Within r2SCAN+rVV10, sphalerite-type AlN with Fe occupying 16.7% of the cation sublattice (fully relaxed, single Al40Fe8N48 SQS) (remark: an electronic state is unsure) is found to have an average Bader charge of Al of 2.49 e, an average Bader charge of Fe of 1.51 e and an average Bader charge of N of -2.33 e.
Within r2SCAN+rVV10, rock salt AlN with C on 4.17% of the anion sites and O on 4.17% of the anion sites (Al48C2N44O2 cell at its equilibrium lattice parameters) is found to have an average Bader charge of Al of 2.54 e, an average Bader charge of N of -2.55 e, an average Bader charge of O of -1.81 e and an average Bader charge of C of -3.20 e.
Within r2SCAN+rVV10, layered hexagonal (held flat) AlN with Mg on 12.5% of the cation sites and Zr on 12.5% of the cation sites, with the dopants confined to every second basal plane (Al36Mg6Zr6N48 cell at its equilibrium lattice parameters) is found to have an average Bader charge of Al of 2.51 e, an average Bader charge of Mg of 1.71 e, an average Bader charge of Zr of 2.33 e and an average Bader charge of N of -2.39 e.
Within r2SCAN+rVV10, zinc blende AlN co-doped with 8.33% Sr and 8.33% Zr on the cation sites (fully relaxed, single Al40Sr4Zr4N48 SQS) is found to have an average Bader charge of Al of 2.48 e, an average Bader charge of Zr of 2.27 e, an average Bader charge of Sr of 1.41 e and an average Bader charge of N of -2.38 e.